Computed values

Q: What does r²SCAN+rVV10 give for Te₅Ti in Cm?
A: The states at Fermi level with spin-orbit coupling is 0.008 per eV per atom.

Task: estimate the r2SCAN result for MgNiY in C2/m.
Answer: nearest neighbours (Ni–Ni) 2.43 Å, nearest neighbours (Mg–Ni) 2.68 Å and nearest neighbours (Y–Ni) 2.86 Å